monoclinic Y4TiO4Se4 (space group C2/m), electrons as charge carriers by r²SCAN+SOC (remark: The undoped crystal's own electrons and holes change the coefficient by 10 μV/K or more up to 10¹⁸ per cm³ at 600 K and up to 10¹⁹ at 900 K, and the second set's often at heavier doping and lower temperature too. Those values hang on the gap, and on giving electrons and holes the same relaxation time. r2SCAN usually makes a gap too narrow. HSE06 gives these bands a gap of 1.18 eV) → thermoelectric power (TEP) at room temperature with doping of 1e+18 per cubic centimetre -555 μV/K, thermoelectric power (TEP) at room temperature with doping of 1e+19 per cubic centimetre -359 μV/K, thermoelectric power (TEP) at room temperature with doping of 1e+20 per cubic centimetre -177 μV/K, thermoelectric power (TEP) at room temperature with doping of 1e+21 per cubic centimetre -9 μV/K
La2Al2GeS8 (space group Cmc21) by r2SCAN → La RMS displacement per axis at 0 K 0.039 Å, Al RMS displacement per axis at 0 K 0.051 Å, Ge RMS displacement per axis at 0 K 0.041 Å, S RMS displacement per axis at 0 K 0.054 Å
tetragonal AgCuHgGeS4 (space group I-4), at T = 300 K by r2SCAN → median mean free path (MFP) of heat-conducting phonons 21 nm, median v_g of heat-carrying phonons 1.5 km s⁻¹, median relaxation time of heat-carrying phonons 16 ps
orthorhombic BaGeN2 (space group Cmce), at T = 300 K by r2SCAN → median mean free path (MFP) of heat-conducting phonons 16 nm, median v_g of heat-carrying phonons 2.4 km s⁻¹, median relaxation time of heat-carrying phonons 6.8 ps
tetragonal AgInS2 by r2SCAN → phonon free energy F_ph(50 K) 30 meV atom⁻¹, phonon free energy F_ph(100 K) 24 meV atom⁻¹, phonon free energy F_ph(200 K) 0.0 meV atom⁻¹, phonon free energy F_ph(298 K) -34 meV atom⁻¹, phonon free energy F_ph(600 K) -182 meV atom⁻¹, phonon free energy F_ph(1000 K) -437 meV atom⁻¹
rhombohedral Be2(BO3)F (space group R-3c), mobile holes (h⁺) by r²SCAN+SOC → thermoelectric power (TEP) at 900 K with doping of 1e+18 per cubic centimetre 830 μV/K, thermoelectric power (TEP) at 900 K with doping of 1e+19 per cubic centimetre 631 μV/K, thermoelectric power (TEP) at 900 K with doping of 1e+20 per cubic centimetre 434 μV/K, thermoelectric power (TEP) at 900 K with doping of 1e+21 per cubic centimetre 244 μV/K
trigonal Bi2O2S (space group P-3m1) by HSE06+SOC → relaxation-time-normalized electrical conductivity of the undoped crystal parallel to the a axis at 900 K 0.00013 ×10¹⁸ per Ω m s, undoped electrical conductivity over relaxation time along the c axis at 900 K 0.00012 ×10¹⁸ per Ω m s
Na5Ho4Si4O16F (space group I-4) by r2SCAN → wavenumber of the most intense Raman band 861 cm⁻¹, area fraction of the most intense Raman line in per cent 28, Raman scattering efficiency S of the strongest mode 29 ×10⁻⁹ per cm per sr, Raman efficiency (total) 100 ×10⁻⁹ per cm per sr, average electronic dielectric constant 2.96